Computed values

Crystal; Space group; System; Theory; Change in formation energy at a hydrostatic volume change of -1.5% (charge -1, Fermi level at the valence band top) [meV]; Change in formation energy at a hydrostatic volume change of +1.5% (charge -1, Fermi level at the valence band top) [meV]; Change in formation energy at -1% strain under uniaxial stress along [110] in the most favourable orientation (charge -1, Fermi level at the valence band top) [meV]; Change in formation energy at +1% strain under uniaxial stress along [110] in the most favourable orientation (charge -1, Fermi level at the valence band top) [meV]
diamond cubic Si; Fd-3m, #227; C_Si–C_i, in its lowest form at each charge; DFT-HSE06; -84; 80; -206; -75